Task: estimate the r²SCAN+rVV10 result for Ag16 Cd7 Se24 Si8 Tc1 Te8 (Cm).
Answer: total magnetic moment per atom 0.00 μ_B/atom

Q: What does HSE give for Mg2 O3 Zn1 (Cmc21)?
A: The total magnetic moment per atom is 0.00 μ_B/atom.

Q: What does r²SCAN give for As1 Cu3 Pd1 (P4/nmm)?
A: The total magnetic moment per atom is 0.00 μ_B/atom.

Task: estimate the HSE result for CdZn2O3 (Cmc21).
Answer: total magnetic moment per atom 0.00 μ_B/atom

Q: What does r²SCAN+rVV10 give for H2 Se4 Zn3 (Fdd2)?
A: The total magnetic moment per atom is 0.00 μ_B/atom.

Task: estimate the r²SCAN result for Dy3 Ge4 Pt7 (C2/m) (remark: 4f moments left out).
Answer: total magnetic moment per atom 0.00 μ_B/atom

Task: estimate the r²SCAN+rVV10 result for Mg4 S5 Zn1 (P2/m).
Answer: total magnetic moment per atom 0.00 μ_B/atom

Task: estimate the r²SCAN result for Mo6 Re1 (C2/m).
Answer: total magnetic moment per atom 0.00 μ_B/atom